Calculations on the reaction ScCp2Cl* → ScCpCl* + (Cp)* on Al/Sc-terminated Al3Sc(111) precovered with 10.3 H per nm² (surface cell area 2.03 nm²) with optB88-vdW//rev-vdW-DF2 (remark: the same calculation in rev-vdW-DF2 missed its lab check on clean surfaces' barriers; any barrier to entering the layer is left out; DFT didn't follow the whole path) yield an energy of the transition state relative to the gas-phase reactant of -0.36 eV. Calculations on polar orthorhombic HfO<sub>2</sub> (space group Pca2_1) with 3.12% of the cations replaced by Mg and 3.12% by Mo (stress-free, one Hf<sub>30</sub>MgMoO<sub>64</sub> SQS, monodomain, 1 = long axis, 3 = polarization direction with fluorite as the nonpolar reference) with HSE06 (remark: not checked against measurements) yield a piezoelectric constant e33 of -1.61 C/m², a piezoelectric constant e31 of -2.91 C/m², a piezoelectric constant e32 of -1.77 C/m², a piezoelectric constant e15 of -0.46 C/m² and a piezoelectric constant e24 of 0.53 C/m². With r²SCAN ΔSCF on r²SCAN+rVV10 geometries, we obtain for a surface Zn atom (bonded to 2 F and O, and to F of the adsorbate; 1.1 Å below the adsorbate-free surface's top heavy atom) beside reacted WF6 (split into F5W (on O and Zn) and F (on Zn)) on fluorinated wurtzite ZnO(10-10) with 11.9 F per nm² (surface coverage 0.75 nm⁻²) (remark: its lab check passed, but had no case like this; the surface is metastable, as it has a lower form; its calibration, in a metal, may not carry over; other products may be lower) a core-level Zn 2p3/2 binding energy (from the vacuum level of the adsorbate-free surface, calibrated to one measured line) of 1028.32 eV. Calculations on vanadium replacing Ce in cubic CeO<sub>2</sub> with G0W0@r²SCAN + r²SCAN relaxation energies (remark: less sure for a partly filled d or f shell; r2SCAN misplaces the host's 4f levels; the host's gap may be too narrow; not converged with the cell's size; not checked against measurements) yield a transition level above valence band (+2/+1) of 0.21 eV. With DD-r²SCAN, we obtain for N replacing O in hexagonal La<sub>2</sub>O<sub>3</sub> (total magnetic moment 0 μB for q = +7 and 1 μB for q = +6, metastable configuration at q = +6) (remark: it has rearranged away from the named sites; one charge is never the lowest (negative U); an unsure charge correction) a mass-weighted displacement ΔQ between the charge states (+7/+6) of 5.83 amu^½ Å and a largest displacement of an atom between the charge states (+7/+6) of 0.30 Å. With ωB97M-V//r²SCAN+rVV10, we obtain for the reaction Ba(CH3)* + F* + Al(CH3)3(g) → Ba(CH3)2* + AlF(CH3)2(g) at a top Ba atom (originally bonded to 7 F) on (111) BaF<sub>2</sub> (1.48 nm² surface cell) (remark: not checked against measurements) a reaction energy of the ligand's uptake of 0.99 eV. With r²SCAN on r²SCAN+rVV10 geometries, we obtain for a C atom (in a molecule with no bond to the surface; bonded to 3 H and C; one of 2 alike) of intact adsorbed Ru(EtCp)2 on Ru(0001), with a full layer of H in fcc hollows (coverage 0.99 per nm²) a Bader charge of C (ground state) of 0.01 e, a Bader charge of C (with the core hole, counting its charge) of -1.10 e and an adsorbate's gain of Bader electrons with the core hole (which overstates the charge transfer) of 0.23. Calculations on Y diffusion via vacancies in N1 V2 (P-31m, trigonal) (V-site substitutional–vacancy pair, vacancy also on the V site) with PBEsol on r²SCAN geometries (remark: not checked against measurements) yield a solute-vacancy binding energy (positive if they attract) of 1.23 eV. Calculations on a C atom (bonded to H and 2 C; one of 2 alike) of intact adsorbed (1,5-cyclooctadiene)(ethylcyclopentadienyl)iridium on Ir(111) (clean surface) (surface coverage 0.63 nm⁻²) with RPBE ΔSCF on r²SCAN+rVV10 geometries (remark: its lab check passed, but had no case like this; partly dissociated, with a bond stretched by over 18%; a charge-transfer final state, so the main line may lie higher) yield a core-level C 1s binding energy (from the Fermi level, calibrated to one measured line) of 283.48 eV. Calculations on MoOCl<sub>4</sub>* + Al* → MoOCl<sub>3</sub>* + AlCl* on Mo(321) predosed to 5.4 Al per nm² (surface cell area 1.11 nm²) with harmonic transition-state theory on RPBE//rev-vdW-DF2 (remark: an adsorbed state may be short-lived; it may split as it lands; only an estimate, as no saddle converged; may be too fast, as any rise to the separated fragments isn't counted) yield a log10 of the forward rate constant in s⁻¹ (200 °C, per site at unit coverages) of 8.5, a log10 of the forward rate constant in s⁻¹ (300 °C, per site at unit coverages) of 9.3 and a log10 of the forward rate constant in s⁻¹ (400 °C, per site at unit coverages) of 9.8. With detailed balance with unit sticking on r²SCAN+rVV10//rev-vdW-DF2, we obtain for CHCCHCCF2 adsorbed on Al/Cu-terminated θ-CuAl2(101) (remark: the same calculation in rev-vdW-DF2 missed its lab check on binding energies) a log10 of the desorption rate constant in s⁻¹ (200 °C) of -15.6, a log10 of the desorption rate constant in s⁻¹ (300 °C) of -9.4 and a log10 of the desorption rate constant in s⁻¹ (400 °C) of -5.0. Calculations on Y replacing Al neighboring Zn replacing Al in Al1 N1 (charge 0, spin 1/2, about Cs symmetry, nucleus: Zn with 4 N at 1.97 to 2.07 Å, part of the defect, 2.07 Å from the atom with the most spin) with PBEsol on HSE06 geometries yield a quadrupole coupling eQVzz/h of ⁶⁷Zn of 25.0 MHz and a net spin on the atom (in its Voronoi cell) of 0.053 electrons. With ωB97X-D3(BJ), we obtain for gaseous Pt(CH3)(cod)(OH) (cod: 1,5-cyclooctadiene) a dipole moment of 3.96 D. Calculations on a bilayer of GaSe-type Ga2SSe (S-Ga-Ga-Se from the bottom) on H-MoTe2 in AbA AbbA stacking (sites lettered from the bottom, anions in capitals, strained to a common lattice) with rev-vdW-DF2 (remark: not checked against measurements; sensitive to the choice of valence shells) yield an energy relative to AbA BccB stacking of 77.85 meV per unit cell and an interlayer spacing between the facing atomic planes of 3.941 Å. With r²SCAN ΔSCF on r²SCAN+rVV10 geometries, we obtain for a surface Al atom (bonded to 3 O, and to Cl of the adsorbate; 0.4 Å above the adsorbate-free surface's top heavy atom) beside reacted WOCl4 (split into Cl2OW (on Al and O) and 2 × Cl (on Al)) on Al<sub>2</sub>O<sub>3</sub>(0001) (α phase, clean surface) (surface coverage 0.73 nm⁻²) (remark: its lab check passed, but had no case like this; its calibration, in a metal, may not carry over; other products may be lower) a core-level Al 2p3/2 binding energy (from the vacuum level of the adsorbate-free surface, calibrated to one measured line) of 79.08 eV. With rev-vdW-DF2, we obtain for an ordered monolayer of the carboxylic acid C7H5F9O2 (R-COOH → RCOO* + ½ H2, R = 1H,1H,2H,2H-perfluorohexyl) on unmodified tantalum (110) (areal density 2.61 nm⁻², 1-molecule supercell) (remark: this kind of calculation missed its lab check; such changes were mostly too negative; a carboxylate has bent over, and binds through its carbon too) a change in work function on coating of -0.50 eV. Calculations on N at an interstitial site in C1 W2 (P-31m, trigonal) (N_C plus the kicked-out C atom, p_NH<sub>3</sub> = p_H<sub>2</sub> = 1 bar, competing compounds not considered) with r²SCAN (remark: not checked against measurements; the lowest interstitial has a host atom off its site, which may take a high barrier to reach; in the undisturbed crystal it would dissolve less, bind to vacancies more strongly and perhaps move faster) yield a log10 of the solubility in N atoms per host atom (100 °C) of -20.7, a log10 of the solubility in N atoms per host atom (400 °C) of -10.9 and a log10 of the solubility in N atoms per host atom (800 °C) of -6.1. With HSE06 on r²SCAN+rVV10 geometries, we obtain for polar orthorhombic (Pca2_1) Hf<sub>0.5</sub>Zr<sub>0.5</sub>O<sub>2</sub>, Si on 6.25% of cation sites, uncompensated O vacancies on 1.56% of O sites (zero external stress, single Hf<sub>15</sub>Zr<sub>15</sub>Si<sub>2</sub>O<sub>63</sub> SQS cell, concerted ferroelectric switching by O migration across the cation layers via Pbcm) a computed band gap (at the transition state) of 3.71 eV. With DD-r²SCAN, we obtain for Sc replacing Hf neighboring Si replacing Hf in Hf1 O2 (Pca2<sub>1</sub>, orthorhombic) (lowest-energy configuration for each charge state) (remark: the supercell may bias an open shell's anisotropy; not checked against measurements) a lowest principal value of the elastic dipole (positive if it expands the crystal) (charge -2, Fermi level at the valence band top) of 3.1 eV, a middle principal value of the elastic dipole (positive if it expands the crystal) (charge -2, Fermi level at the valence band top) of 7.6 eV and a highest principal value of the elastic dipole (positive if it expands the crystal) (charge -2, Fermi level at the valence band top) of 11.1 eV. With RPBE//rev-vdW-DF2, we obtain for the decomposition of AlI<sub>3</sub>* to AlI<sub>2</sub>* + I* over aluminum-terminated Al<sub>3</sub>Ta(110) with preadsorbed bromine (7.2 atoms/nm²) (surface cell area 1.4 nm²) (remark: the layer has a lower arrangement that the search missed; the surface itself rearranges; counts from the reactant's rearranged layer; may include a further rebuilding of the surface; it binds differently on the clean surface) an energy of the transition state less that on the clean surface, both relative to the gas of 2.18 eV. Calculations on the etch step (*O)3SiF + HF(g) + H2O(g) → (*O)2SiF2 + *OH + H2O(g) (HF breaking the Si-O back bond, with H2O as the proton's relay; once the site has reacted with 1 HF) on clean α-quartz SiO<sub>2</sub>(0001) with siloxane-bridge termination (1.44 nm² surface cell) with r²SCAN+rVV10 yield a length of the new Si-F bond in the product of 1.57 Å and a length of the new O-H bond in the product of 0.96 Å. With RPBE//rev-vdW-DF2, we obtain for the reaction Ta(NH2)Cp2* → Ta(NH2)(Cp)* + (Cp)* on N-terminated ε-TaN(10-11) (remark: this method puts whole depositions too far uphill) a reaction energy (each species adsorbed separately) of -0.71 eV. With HSE06 ΔSCF on r²SCAN geometries, we obtain for an O atom (of a hydroxyl; neighbours Ga at 2.03 Å (which has 5 O), Zn at 2.09 Å (5 O), Ga at 2.10 Å (4 O); H at 1.009 Å; 1.01 Å from the defect) at interstitial H (charge -1; as a hydroxyl; nearest metals Ga at 2.3 Å, Ga at 2.4 Å, Ga at 2.4 Å, Zn at 2.7 Å and Ga at 3.1 Å) in amorphous oxide of Ga and Zn in the atomic ratio 5:1 (remark: a learned potential made the glass; metals trap two of the electrons; includes a lasting rearrangement of the glass; without the cell's charged background, about 0.2 eV higher per unit of positive charge) a core-level O 1s binding-energy shift (relative to its element's mean in the defect-free film) of 0.79 eV. With HSE06, we obtain for Li replacing In in Al3 As4 In1 (P-43m, cubic) (ordered alloy) a distance from the Li atom to its nearest neighbour, As (charge 0) of 2.45 Å, a displacement of the Li atom from the lattice site (charge 0) of 0.05 Å, a distance from the Li atom to its nearest neighbour, As (charge -1) of 2.44 Å, a displacement of the Li atom from the lattice site (charge -1) of 0.06 Å, a distance from the Li atom to its nearest neighbour, As (charge -2) of 2.46 Å and a displacement of the Li atom from the lattice site (charge -2) of 0.01 Å. Calculations on brittle cleavage on a (111) plane containing an interstitial boron layer in Al (Fm-3m, cubic) (Γ_B = 3.63 nm⁻² (1 per 4 primitive 2D cells), cell charge q = 0, cut between atomic planes spaced by 2.30 Å, post-cleavage state with B on the geometry-optimized surface) with r²SCAN yield a work function (of the face with B) of 4.18 eV. With PBE0-D3(BJ)//ωB97X-D3(BJ), we obtain for the product complex of the gas-phase protolysis NiCp2 + PH3 → Ni(PH2)Cp + CpH (multiplicity = 3) (remark: not checked against measurements) an enthalpy at 298 K relative to the separated reactants of 69.9 kJ/mol. Calculations on subsurface interstitial O under the Si-terminated C49-TiSi2(021) surface (axes a < c < b, 1.2 O atoms/nm², most stable site up to 2.37 Å deep) with rev-vdW-DF2 (remark: the real surface would probably be partly covered by its own adatoms; metastable, as a structure with a displaced host atom lies lower) yield a height of O above the clean surface's top atoms of -2.45 Å, a distance from O to the nearest Si of 1.77 Å, a distance from O to the nearest Ti of 2.15 Å and a Bader charge of O of -1.64 e. Calculations on S at a substitutional site neighboring Sn at a substitutional site in Si (charge +1, spin 1/2, about C3v symmetry, nucleus: Si with 4 Si at 2.35 to 2.36 Å, 3.86 Å from the atom with the most spin, mean of 3 alike) with DD-PBE0 on HSE06 geometries (remark: probably depends on the cell's size) yield a net spin on the atom (in its Voronoi cell) of 0.006 electrons. With RPBE//rev-vdW-DF2, we obtain for the reaction AlH(CH3)2* → Al(CH3)2* + H* on Al-terminated Al3Ti(110) precovered with 8.6 Br per nm² (1.4 nm² cell) (remark: the surface itself rearranges; the layer rearranges into a lower form than its reference; an adsorbed state may be short-lived; the layer has a lower arrangement that the search missed; counts from the reactant's rearranged layer; may include a further rebuilding of the surface; a lower path, on which other bonds change too, may exist) an activation barrier from the adsorbed reactant of 0.31 eV. With LAK on r²SCAN geometries, we obtain for a Ga atom (bonded to 5 O; 3.75 Å from the defect) at an O vacancy with one H 4.3 Å away (charge -1; as H on metal; the missing O was bonded to 1 In and 2 Ga; the metals nearest to the vacant site are Ga at 1.6 Å, Ga at 1.7 Å, In at 1.8 Å, Ga at 2.7 Å and Ga at 4.2 Å) in amorphous In-Ga oxide (In:Ga = 1:1) (remark: such values missed their lab check; a learned potential made the glass; metals trap two of the electrons, and in HSE06 such forms are almost never as stable as charge +1) a quadrupole coupling C_Q of ⁷¹Ga of 13.2 MHz. With LAK on r²SCAN geometries, we obtain for GaSb (F-43m) with 6.25% of the Sb atoms replaced by Se (1.1×10²¹ cm⁻³) (without spin-orbit coupling, r2SCAN+rVV10 cell size and shape kept as before doping, periodically spaced neutral dopants) (remark: not checked against measurements) a shift of the valence band edge on doping (aligned at the host's cores) of -0.150 eV, a spectral weight kept by the valence band edge of 94 %, a share of the valence band edge on Se of 2.2 %, a shift of the conduction band edge on doping (aligned at the host's cores) of -0.392 eV, a spectral weight kept by the conduction band edge of 84 % and a share of the conduction band edge on Se of 4.2 %. With r²SCAN, we obtain for the recoil ejection of Zr from the surface of reconstructed bare monoclinic ZrO<sub>2</sub>(001) (T = 0 K, cell area A = 1.07 nm², outward recoil ⊥ surface, Zr bound to 5 substrate O atoms, height −0.92 Å relative to the topmost atom) a mean length of its Zr-O bonds to the surface (before the kick) of 2.07 Å, a Bader charge of the kicked Zr (before the kick) of 2.58 e and a mean Bader charge of the O bonded to it (before the kick) of -1.30 e.